Simulation summary

indium zinc oxide (In2Zn2O5) in P-3m1 (on the lattice of Sc2Zn2O5) was studied in r2SCAN+rVV10, where its directionally averaged hole effective mass (harmonic mean) equals 1.614 m0.

RuGe in P6/mmm was studied in PBEsol, where its single-crystal elastic constant C33 equals 311.3 GPa, its single-crystal elastic constant C44 equals 86.65 GPa and its ν (Hill average) equals 0.412.

lead cadmium sulfide (Pb6CdS7) in I4/mmm (-1% biaxial strain in the (001) plane) was studied in r²SCAN, where its E(ε) − E(0) equals 2.499 meV/atom and its avg. in-plane stress (+ = tension) equals -1.479 GPa.

Within rev-vdW-DF2, MgSnSeTe in P6_3mc (on the lattice of CdSnSeTe) is found to have an electron effective mass of 0.36 m0.

iron palladium selenide (FePd2Se2) in Ibam (-0.8% uniaxial strain along [010]) was studied in HSE06, where its calculated energy gap equals 0.00 eV.

Within r²SCAN, tungsten molybdenum silicide (W3MoSi2) in Fmm2 (-2% uniaxial strain along [100]) is found to have a length of lattice vector a of 4.805 Å, a lattice parameter b of 8.454 Å, a cell parameter along the c axis of 8.459 Å, a mass density of 13.60 g/cm^3, a mean NN distance of 2.502 Å and a distance from tungsten to the closest atom in its first coordination shell of 2.551 Å.

C2H5N11O2 in P-1 (at 3 GPa) was studied in HSE06+D3, where its largest N–ligand distance in the first coordination shell equals 1.346 Å and its change in cell volume equals -12.35 %.

CuGeSbSe in R3m (on the lattice of CuGeAsSe) was studied in r²SCAN, where its density of states within about 0.2 eV of the Fermi energy equals 0.079 states/eV per atom.

Zr3Co2Cu intermetallic in P4/mmm (+1% biaxial strain in the (001) plane) was studied in r²SCAN, where its length of lattice vector a equals 3.232 Å, its cell parameter along the c axis equals 9.437 Å, its mass density equals 7.668 g/cm^3, its mean NN distance equals 2.763 Å, its distance from cobalt to the closest atom in its first coordination shell equals 2.749 Å and its largest Co–ligand distance in the first coordination shell equals 3.232 Å.

C2As2F12N2Te4 in P2_1/c (at 1 GPa) was studied in HSE06+D3, where its calculated energy gap equals 2.16 eV.

BaNiSn3 intermetallic in I4mm was studied in TPSS, where its density of states within about 0.2 eV of the Fermi energy equals 0.375 states/eV per atom.

Within MACE-MPA-0 (machine-learned potential), Cd7O3Te4 in R3m is found to have an E_f of -0.54 eV atom⁻¹.

rubidium magnesium cadmium fluoride (Rb2MgCdF6) in Fm-3m was studied in r²SCAN, where its calculated energy gap equals 5.99 eV.

Within HSE06, rubidium thulium oxide (RbTmO2) in R-3m is found to have a density of states within about 0.2 eV of the Fermi energy of 0.785 states/eV per atom, a spin polarization around the Fermi energy of -100 % and a maximum local spin moment of 1.946 μ_B.

Within LDA, C6H4F4Br2N2 in P-1 is found to have a V/N of 12.2 Å3/atom.

Within PBEsol, InNiF6 in R-3 (spins ferromagnetic) is found to have an E_f of -1.99 eV atom⁻¹.

Within HSE06, BaB2PbO6 in R-3 is found to have a length of lattice vector a of 5.099 Å, a cell parameter along the c axis of 18.16 Å, a mass density of 5.629 g/cm^3 and a mean NN distance of 1.587 Å.

Within OFR2, palladium platinum nickel boride (PdPtNi4B2) in Amm2 (-0.8% biaxial strain in the (001) plane) is found to have a density of states within about 0.2 eV of the Fermi energy of 0.649 states/eV per atom.

Co5CuAl6 in Cmmm was studied in HSE06 (remark: doubtful), where its V/N equals 12.0 Å3/atom.

Sc6Zr3SO2 in C2/m was studied in r2SCAN+SOC, where its density of states within about 0.4 eV of the Fermi energy equals 0.863 states/eV per atom.

strontium bismuth oxide (SrBi2O6) in P-31m was studied in MS-PBEl, where its calculated energy gap equals 1.51 eV. In experiments on SrBi2O6 (P-31m), the band gap is 1.93 eV (PbSb2O6 type).

nickel gold telluride (Ni2AuTe6) in P-31m was studied in PET-OMat-S (machine-learned potential), where its G_H equals 23.83 GPa, its Hill Young's modulus E_H equals 62.54 GPa, its single-crystal elastic constant C11 equals 105.5 GPa, its single-crystal elastic constant C12 equals 40.79 GPa, its single-crystal elastic constant C13 equals 37.69 GPa and its single-crystal elastic constant C33 equals 68.46 GPa.

Within PBEsol, potassium silver fluoride (KAg3F6) in Cmmm is found to have a density of states within about 0.2 eV of the Fermi energy of 0.434 states/eV per atom.

CO2 (carbon dioxide) in Pbcn (at 6 GPa) was studied in r2SCAN+D3(BJ), where its electron effective mass equals 0.93 m0.